HfTi3C2N2 (I4/mmm) by r2SCAN -> formation energy per atom -1.5 eV/atom
Mg2HgZn2Te5 (R3m) by PBEsol -> formation energy per atom -0.5 eV/atom
V₃MoSi₂ (Fmm2) by MACE-MPA-0 (machine-learned potential) -> formation energy per atom -0.4 eV/atom
cesium hexachlorogermanate (Cs₂GeCl₆) (Fm3̄m) by LDA (remark: doubtful: it includes the strain energy of another functional's geometry) -> formation energy per atom -1.6 eV/atom; vs expt.: formation enthalpy = -1451 kJ/mol (single crystal, 298 K)
BeZn₃Te₄ (P3m1) by r2SCAN -> formation energy per atom -0.5 eV/atom
Y₆SbO₁₂ (R3̄) by LDA -> formation energy per atom -3.6 eV/atom
Y₃TaS₇ (Cmcm) by PBEsol -> formation energy per atom -1.7 eV/atom
Ta5Sn (Cmmm) by rVV10 -> formation energy per atom 0.0 eV/atom
NaCuZnSnSe₄ (I4̄) by PET-MAD-S 1.6 (machine-learned potential) -> formation energy per atom -0.7 eV/atom
YTlSTe (R3m) by PBEsol -> formation energy per atom -1.2 eV/atom
NaNbS₂ (P6̄m2) by LDA -> formation energy per atom -1.4 eV/atom
MgInGa₄O₈ (F4̄3m) by PBEsol -> formation energy per atom -1.9 eV/atom
W₂CuCS₂ (P3m1) by PBEsol -> formation energy per atom -0.2 eV/atom
CoAgGaSe2S (P1) by LDA (remark: not the ground state; doubtful: it includes the strain energy of another functional's geometry) -> formation energy per atom -0.2 eV/atom
In3AlTe6 (R3) by PBEsol -> formation energy per atom -0.2 eV/atom
NbMo₂ (Fd3̄m) by SevenNet-l3i5 (machine-learned potential) -> formation energy per atom -0.1 eV/atom
TeSe₂ (C2) by r2SCAN (remark: doubtful: it includes the strain energy of another functional's geometry) -> formation energy per atom 0.0 eV/atom
Ba₈Cu₃Au (C2/m) by PBEsol -> formation energy per atom -0.1 eV/atom
Ca₃Ag₂Ge (P4/mmm) by MACE-MPA-0 (machine-learned potential) -> formation energy per atom -0.4 eV/atom
BSF (Amm2) by RPA@r²SCAN -> formation energy per atom -1.6 eV/atom
In₅P₃SO₂ (Pmm2) by LDA -> formation energy per atom -0.6 eV/atom
Sc₃Li₂Zn (P4/mmm) by vdW-DF-cx (remark: doubtful: it includes the strain energy of another functional's geometry) -> formation energy per atom 0.0 eV/atom
zinc-blende AlP (F-43m) by PET-OMat-S (machine-learned potential) -> formation energy per atom -0.6 eV/atom; vs expt.: formation enthalpy = -39.3 kcal/mol (298 K)
ZrTiW₄ (F4̄3m) by PET-OMAD-S (machine-learned potential) -> formation energy per atom 0.0 eV/atom
Fr₂ZnCdI₆ (P3̄m1) by r2SCAN -> formation energy per atom -1.2 eV/atom
Rh2Cu3Al3 (P-62m) by LDA (remark: doubtful: it includes the strain energy of another functional's geometry) -> formation energy per atom -0.4 eV/atom
Sr₂Cu₃Sn (R3̄m) by PBEsol -> formation energy per atom -0.1 eV/atom
RbGaF3 (P-1) by vdW-DF2 -> formation energy per atom -2.8 eV/atom
SrMg3S4 (P4/mmm) by PET-OMAD-S (machine-learned potential) -> formation energy per atom -1.6 eV/atom
Ir₂InSn (P4/mmm) by LDA -> formation energy per atom -0.1 eV/atom
WNi₂ (Immm) by LDA -> formation energy per atom -0.1 eV/atom
scheelite-type CaMoO4 (I41/a) by MS2 (remark: doubtful: it includes the strain energy of another functional's geometry) -> formation energy per atom -2.7 eV/atom; vs expt.: formation enthalpy = -1541.4 kJ/mol (single crystal, 298 K)